Computed values

At the DFT-LDA level, ScAuO2 in R-3m shows a hole mass (harmonic mean over directions) of 0.304 m_e, a shear modulus (Hill average) of 46.27 GPa, a Young's modulus (Hill average) of 127.0 GPa, an elastic constant C11 of 228.1 GPa and an elastic constant C12 of 85.80 GPa. At the GGA-PBEsol level, IrLi4O4 in C2/m (remark: not the ground state; doubtful: the gap is so narrow that the bands may be inverted) shows a hole mass (harmonic mean over directions) of 2.560 m_e.